Simulation summary

* trigonal TaSn4S7Se3 in P3m1: vdW-DF theoretical electronic band gap 0.00 eV
* trigonal RbLiGeF6 in P312: r2SCANh theoretical electronic band gap 8.39 eV
* orthorhombic Fe6Al2SnPb3 in Imm2, at 9 GPa: PBEsol theoretical electronic band gap 0.00 eV
* orthorhombic SO2 (sulfur dioxide) in Aea2: TASK theoretical electronic band gap 3.57 eV
* rhombohedral MgTi2TaO6 in R3, -0.8% biaxial strain in the (0001) plane: PBEsol theoretical electronic band gap 0.00 eV
* orthorhombic Fe2Pt3Al in Cmmm, spins alternating (100) planes: r2SCAN theoretical electronic band gap 0.00 eV
* monoclinic Ca3TaO6 in C2/m, +4.5% biaxial strain in the (100) plane: r2SCAN theoretical electronic band gap 0.00 eV
* orthorhombic Ag4Sn2BiSb in F222: HSE06 theoretical electronic band gap 0.00 eV
* orthorhombic V3B4 in Immm, -3% uniaxial strain along [001]: PBEsol+DMFT theoretical electronic band gap 0.00 eV
* Ti2ZrRuN4 in P-6m2, on the lattice of Ti2MoRuN4: HSE06 theoretical electronic band gap 0.00 eV
* Na2VS2F in C2/m, +3.38% shear strain between [010] and [100]: HSE06 (remark: doubtful) theoretical electronic band gap 1.63 eV
* tetragonal MgPd4Zn3 in P4/mmm: optB86b-vdW theoretical electronic band gap 0.00 eV
* trigonal BaIrPtO6 in P312, +1% biaxial strain in the (0001) plane: r2SCAN+SOC (remark: doubtful: the gap is so narrow that the bands may be crossed or inverted) theoretical electronic band gap 0.10 eV
* monoclinic PdMoO4 in P2/c: PBEsol+DMFT theoretical electronic band gap 0.31 eV
* ε-niobium nitride in P6_3/mmc, at 3 GPa: PBEsol+SOC theoretical electronic band gap 0.00 eV [observed: NbN (phase not stated) at ambient pressure: band gap 0 eV (a metal, no gap)]
* Rb2K2ZnP2 in R-3m: HSE06 theoretical electronic band gap 1.56 eV